Computed values

* Cu1 Ni1 V1 Zn1 [P4mm]: DFT (r2SCAN) occupation n_3d per Zn atom 10, Zn 3d-band center vs. E_F (occupied states) -7.71 eV
* Ba2 Ge1 S2 Te2 [P21/m]: r2SCAN+rVV10 occupation n_5p per Ba atom 6.0, VBM-referenced center of mass of the occupied Ba 5p partial DOS -12.84 eV, occupation n_4s per Ge atom 1.3, VBM-referenced center of mass of the occupied Ge 4s partial DOS -9.74 eV, occupation n_4p per Ge atom 2.4, occupation n_5s per Te atom 1.8
* Mn2 Sn1 V1 [Fm-3m]: DFT (r2SCAN) occupation n_5p per Sn atom 3.5, Sn 5p-band center vs. E_F (occupied states) -4.01 eV
* Al1 Fe1 Ni1 Zr1 [F-43m]: DFT (r2SCAN) occupation n_3p per Al atom 2.5, Al 3p-band center vs. E_F (occupied states) -3.03 eV